First-principles data

InGaZnO4 quenched into the amorphous state at 270 K ps⁻¹, O atom (bonded to 2 In and 1 Ga; 3.56 Å from the defect) at interstitial H (charge -1; as a hydroxyl; nearest metals Zn at 2.6 Å, In at 2.6 Å, In at 2.7 Å, Ga at 3.0 Å and In at 3.4 Å)
functional: r²SCAN
remark: such values missed their lab check; a learned potential made the glass; metals trap two of the electrons, and in HSE06 such forms are almost never as stable as charge +1
quadrupole coupling C_Q of ¹⁷O: 5.58 MHz
field-gradient asymmetry η: 0.39